Calculated properties

Within r2SCAN meta-GGA, the (010) surface plane of Ta2SnO6 (C2/m, No. 12) (thickness t = 7.7 Å) is found to have a VBM depth below vacuum of 5.77 eV.
Within HSE03, CaPdIn2 (Cmcm, No. 63) is found to have a density of states within about 0.2 eV of the Fermi energy of 0.362 states/eV per atom.
Pt incorporated on the Ir sublattice (Pt_Ir) (next to 12 Ir) in RuIr3 (P-6m2, No. 187) (1-in-27 replacement) was studied in HSE06 hybrid DFT (remark: doubtful: it includes the strain energy of another functional's geometry), where its substitution energy E_sub equals 0.23 eV.
Within r2SCAN meta-GGA, Rh incorporated on the Nb sublattice (Rh_Nb) in Cu3Nb2O8 (P-1, No. 2) (1-in-4 replacement) (remark: not the ground state; doubtful) is found to have a cell length a of 5.172 Å, a cell length b of 5.410 Å, a c of 5.972 Å, an average distance from the dopant site to its 6 nearest neighbors of 1.989 Å and a ΔV_atom/V_atom of -1.903 %.
Within r2SCAN meta-GGA, the (010) surface plane of RbAu2AsS4 (I222, No. 23) (thickness t = 11.8 Å) is found to have an electron affinity of 3.93 eV.
Within r2SCAN meta-GGA, Sc2HfPd9 (P4/mmm, No. 123) is found to have a density of states within about 0.4 eV of the Fermi energy of 0.502 states/eV per atom.
Hg substituting for Li in RbLiCrO4 (P63) (1 in 6) was studied in HSE06 hybrid DFT (remark: doubtful: it includes the strain energy of another functional's geometry), where its substitution energy E_sub equals 4.79 eV.
Within r2SCAN+D3(BJ)+SOC, the (11-20) surface plane of Mo2GaC (R3m, No. 160) (thickness t = 9.0 Å) is found to have a WF of 4.04 eV.
Within HSE06 hybrid DFT, MgCdRh8Zn4Ge2 (I4/mmm, No. 139) is found to have a density of states within about 0.4 eV of the Fermi energy of 0.255 states/eV per atom and an enthalpy of mixing ΔH_mix from the P4/mmm end members MgRh4Zn2Ge and CdRh4Zn2Ge of 2.163 meV/atom.
A neutral Au-on-Sn antisite (site 3 of 4) in Au7CuSn8 (P-3m1) (48-atom cell, from the pure elements) was studied in DFT (PBEsol) (remark: doubtful), where its E_f equals 0.64 eV.
Within PET-OMAD-S (machine-learned potential), Zr4NbC2N3 (R3m) is found to have a bulk modulus B_0 of 240 GPa.
A neutral Bi-on-Sr antisite (Bi_Sr) (3-fold site) in Sr8PtBi5 (I-4, No. 82) (28 atoms per supercell) was studied in HSE06 hybrid DFT, where its density of states within about 0.4 eV of the Fermi energy equals 0.389 states/eV per atom.